Simulation summary

α-cristobalite SiO2(101) surface with 4.9 single silanol groups per nm², band of the twist of CH2 bonded to two C (mixed with the rock of CH3 bonded to C; bend of CH bonded to two C and Ru; one mode per cell) at the reacting site after the step O-H* + Ru(EtCp)(dmpd) → O-Ru(EtCp)* + Hdmpd (dmpd = 2,4-dimethylpentadienyl), computational cell 1.6 nm² in area by PBEsol (remark: such values missed their lab check in r2SCAN+rVV10; the product may have lower forms) → harm. freq. 1227 1/cm